Calculated properties

## Ru2ScSi (Fm-3m)
DFT-r2SCAN results
reflectance dip wavelength: 420 nm
reflectance at the dip minimum: 30 %

## CZn (P-3m1)
r2SCAN+rVV10 results
remark: metallic, and in good metals electrons carry most of the heat
bulk-to-shear modulus ratio: 1.55
longitudinal sound velocity v_L: 5.75 km s⁻¹
transverse speed of sound: 3.38 km s⁻¹
v_m: 3.75 km s⁻¹
Debye temperature: 478 K
minimum lattice thermal conductivity: 1.3 W/mK

## CrFeNi2 (I-4m2)
DFT-r2SCAN results
unscreened Drude ħω_p: 4.12 eV
minimum unscreened plasma energy over polarizations: 3.76 eV
lowest plasmon excitation energy: 11.69 eV
−Re(ε)/Im(ε) at a wavelength of 633 nm: 0.07
solar energy absorption of an opaque layer: 37 %
VLT (10 nm film): 12 %

## C9H7ClO2 (P2_1/c)
r2SCAN+rVV10 results
m*_DOS (electrons): 11 m_e
conduction band effective density of states N_c at 300 K: 9e+20 cm^-3
energy difference between the first and second conduction bands: 0.00 eV
valence-band hole effective mass: 8.7 m_e
hole density-of-states effective mass: 8.3 m_e
effective valence band density of states (300 K): 6e+20 cm^-3

## O8VW2Y (P2/c)
r2SCAN+U results
magnetisation μ_0M: 0.33 T

## C12H10CoN6O6 (P2_1/c)
r2SCAN+rVV10 results
effective valence band density of states (300 K): 2e+21 cm^-3
valence-band separation E_v1 − E_v2 within the VBM spin channel: 0.00 eV
energy spacing ΔE between the α- and β-spin valence-band tops: 0.40 eV

## BaBr6CsPu (P-31c)
r2SCAN+U results
unsigned quadrupole coupling constant (QCC) of Ba: 23.5 MHz
highest nuclear quadrupole resonance frequency of barium: 11.8 MHz
Br-site V_zz: 7.90 ×10²¹ V/m²
(V_xx − V_yy)/V_zz at the Br site: 0.67
unsigned quadrupole coupling constant (QCC) of Br: 59.0 MHz
highest nuclear quadrupole resonance frequency of bromine: 31.6 MHz

## C2H8AsNO6 (P2_1/c)
r2SCAN+rVV10 results
m_e*: 0.88 m_e

## B2O6RbSb (Cc)
DFT-HSE06 results
theoretical smallest direct gap: 5.14 eV
theoretical band gap including spin-orbit coupling: 4.87 eV
theoretical lowest direct bandgap including spin-orbit interaction: 5.14 eV

## STe3Ti3 (P2_1/m)
DFT-r2SCAN results
cell volume per atom: 22.5 A^3/atom

## Ni2ScSi2 (P4/nmm)
DFT-r2SCAN results
absorption cross section per unit volume of a small sphere in water from 400 to 700 nm: 17 μm²/μm³
absorption cross section per unit volume of a small sphere in water from 700 to 1350 nm: 8.0 μm²/μm³

## AgAu8Ga6 (R-3)
DFT-r2SCAN results
colour parameter L*: 89
CIELAB red-green coordinate a*: 2
b* value: 3
CIELAB chroma: 4